First-principles data

Calculations on SbNbTe<sub>5</sub> (space group No. 6) with DFT-PBE (remark: doubtful) yield an effective mass of electrons of 4.43 m_e.
Calculations on Ba<sub>3</sub>ZrTi<sub>2</sub>O<sub>9</sub> (space group No. 123) with HSE03 yield a theoretical minimum direct band gap of 3.151 eV.
Calculations on LuAu<sub>3</sub>Al<sub>7</sub> (space group No. 167) (-0.5% strain applied along the [11-20] axis) with DFT (r2SCAN) yield a density of states N(E) averaged over approximately E<sub>F</sub> ± 0.4 eV of 0.177 states/eV per atom, a strain energy of 0.183 meV per atom and a σ<sub>uniaxial</sub> (tensile > 0) of -0.712 GPa.
Calculations on IrPt2CuAl2 (space group P-4m2) with DFT-PBEsol yield an atomic volume of 17 Å^3/atom.